{"compound": "freestanding (011)-oriented nonpolar Pbcn HfO₂ thin film with a thickness of 8 cation layers", "system": "indices in the a, b, c = 4.9, 5.7, 5.2 Å setting, adsorbate-free", "method": "r2SCAN on r2SCAN+rVV10 geometries", "remark": "not checked against measurements", "surface energy (mean of both faces) [J/m2]": 1.9, "energy relative to the bulk monoclinic (P21/c) phase [meV per cation]": 641.1, "energy of the crystal that it was cut from relative to the bulk monoclinic (P21/c) phase [meV per cation]": 92.7, "magnitude of the difference between its faces' vacuum levels [eV]": 0.00}
{"compound": "a free-standing (001) film of 8 cation layers cut from monoclinic (P21/c) Hf0.5Zr0.5O2", "system": "Hf and Zr in alternate planes, in-plane lattice relaxed, with areas as cut, bare", "method": "one-shot HSE06 on r2SCAN+rVV10 orbitals and geometries", "remark": "not checked against measurements", "surface energy (mean of both faces) [J/m2]": 1.4, "energy relative to the bulk monoclinic (P21/c) phase [meV per cation]": 286.9, "energy of the crystal that it was cut from relative to the bulk monoclinic (P21/c) phase [meV per cation]": 0.1}
{"compound": "vacuum-separated ZrO₂ (011) slab containing 8 cation layers and constructed from the monoclinic structure (space group P21/c)", "system": "biaxially strained by +1.5%, no adsorbates", "method": "HSE06 on r2SCAN+rVV10 geometries", "remark": "not checked against measurements", "surface energy (mean of both faces, relative to the equally strained crystal) [J/m2]": 1.4, "energy relative to the bulk monoclinic (P21/c) phase without strain [meV per cation]": 443.7, "energy of the equally strained crystal that it was cut from relative to the bulk monoclinic (P21/c) phase without strain [meV per cation]": 11.2, "magnitude of the difference between its faces' vacuum levels [eV]": 0.00}